## SrZn3 in C2/m
r2SCAN+rVV10 results
volume: 19.9 Å³ per atom

## In3GaAl4SbAs7 in Pm
MACE-MPA-0 (machine-learned potential) results
shear modulus (Hill average): 24.84 GPa
Young's modulus (Hill average): 65.26 GPa
highest zone-centre vibration of the computed cell: 333.4 cm⁻¹
energy of mixing from In3GaAl4Sb8 and In3GaAl4As8 in the Pm structure: 20.94 meV/atom
Poisson's ratio (Hill average): 0.314
Vickers hardness (empirical estimate): 3.750 GPa